Computed values

Within SOGGA, HgAg₂SiS₃Se (space group No. 8) is found to have a formation energy of -0.30 eV per atom. InAlB₂PAs₃ (space group No. 8) was studied in MACE-MPA-0+D3(BJ) (machine-learned potential), where its formation energy equals 0.07 eV per atom. Y₂BaS₃ (space group No. 164) was studied in DFT-PBEsol, where its formation energy equals -2.15 eV per atom. InCl₃ (space group No. 12) was studied in SevenNet-l3i5+D3(BJ) (machine-learned potential), where its formation energy equals -1.25 eV per atom. In experiments on it, the formation enthalpy is -128.4 kcal/mol, or -1.392 eV/atom (298 K).